Computed values

DFT-PBE gives Ag₃Se₂Tl (#12) a volume of 24.6 Å³ per atom.

DFT-PBE predicts that TiPtSi (F-43m) (+0.5% uniaxial strain along [001]) (remark: without LO-TO splitting) has a highest Γ-point phonon frequency of 283 cm⁻¹.

GLLB-SC predicts that Ba₂O₆SnTi (#123) has a calculated smallest valence-to-conduction band gap at the same k-point of 4.091 eV.

PET-OMAD-S (machine-learned potential) predicts that HfTi3Si3Ge (Pm) has an isotropic shear modulus μ (Hill approximation) of 81.18 GPa, a Young's modulus (Voigt–Reuss–Hill average) of 204.2 GPa, a Poisson's ratio (Hill) of 0.258, a longitudinal sound velocity vl (polycrystalline) of 6.205 km/s, a polycrystalline transverse sound velocity of 3.545 km/s and an elastic Debye temperature θD of 471.5 K.

DFT-PBE gives C₂VZr (#123) a volume of 11.1 Å³ per atom.

SevenNet-l3i5 (machine-learned potential) predicts that As₂BeTeY₂ (#187) (remark: without LO-TO splitting) has a highest Γ-point phonon frequency of 989 cm⁻¹.

r²SCAN+SOC gives CMo₄N₃Ti₈ (#164) (pressurized to 8 GPa) a N(E) within ~0.4 eV of EF of 0.797 states/eV per atom.

DFT-PBE predicts that CuAu-ordered GaInSb₂ (+1.2% [100] uniaxial strain) has a volume of 33.9 Å³ per atom.

DFT-PBE gives Nb2AsP (Cm) (+0.8% uniaxial strain along [100]) a longest Nb–X distance (X = first-shell neighbor) of 2.648 Å and an average transverse strain of -0.211 %.

HSE06@PBE predicts that O₈Si₃Sn (#65) (using the GeSi₃O₈ cell parameters) has a calculated band-gap energy of 6.17 eV.

DFT (LDA) gives Be₄Br₃I₅ (#1) (pressurized to 1.5 GPa) (remark: doubtful) a direction-averaged hole mass mh (harmonic mean) of 0.899 m0.

PBE+D3(BJ) predicts that 1T-PdTe₂ has a product of resistivity and electron mean free path in the ab plane of 11.68 10⁻¹⁶ Ω m² and a ρ0 × λ (∥ c) of 12.54 10⁻¹⁶ Ω m².